DFT results

When the (110) facet of TaPd$_{2}$ (Immm, #71) (slab: large) is calculated with the study of adsorption in BEEF-vdW (on RPBE's structures), the BEEF-vdW error estimate for E$_{ads}$(O) is 0.24 eV.